tetragonal MnAl2Sn (P4/mmm) by r²SCAN => net magnetization 0.97 μB/atom
tetragonal ZnNi2O4 (I41/amd) by r2SCAN+U (remark: the magnetic order is undecided) => net magnetization 0.29 μB/atom
WO3 (P-421c) by r2SCAN+rVV10 => net magnetization 0.00 μB/atom
triclinic CrSnSeO4 (P1) by r2SCAN+U+rVV10 => net magnetization 0.03 μB/atom
tetragonal AlGe4 (I41/a) by r²SCAN => net magnetization 0.00 μB/atom
α-CaCr2O4 by r2SCAN+U => net magnetization 0.00 μB/atom
monoclinic Mg3VO4 (P2/m) by HSE => net magnetization 0.00 μB/atom
Fe3Ru3Ag (P3m1) by r²SCAN (remark: the magnetic order is undecided) => net magnetization 1.21 μB/atom
tetragonal Li3Fe4As4 (P4mm) by r²SCAN => net magnetization 0.00 μB/atom
orthorhombic SrCaMoTe4 (Pnma) by r²SCAN => net magnetization 0.00 μB/atom
NiB3 (Imma) by r²SCAN (remark: the magnetic order is undecided) => net magnetization 0.05 μB/atom
monoclinic NdRu2O5 (C2/c) by r²SCAN (remark: 4f moments left out) => net magnetization 0.00 μB/atom
tetragonal K2ReCl2F4 (P42/mnm) by r²SCAN (remark: the magnetic order is undecided) => net magnetization 0.00 μB/atom
Sn4SeS3 (R3) by r2SCAN+rVV10 => net magnetization 0.00 μB/atom
rhombohedral Ba11Fe6O8(AsO3)2(AsO4)6 (R-3m) by r2SCAN+U => net magnetization 0.00 μB/atom
monoclinic La6O8(O2) (C2/m) by r²SCAN => net magnetization 0.00 μB/atom